* gaseous IrCl2, name: iridium dichloride: ωB97M-V//ωB97X-D3(BJ) Ir 5d AO contribution to the ionized MO (vertical ionization) 51 %, Ir 6s AO contribution to the ionized MO (vertical ionization) 42 %, Cl 3p AO contribution to the ionized MO (vertical ionization) 7 %, root-mean-square (RMS) radius of the orbital from which the electron is removed in vertical ionization 1.4 Å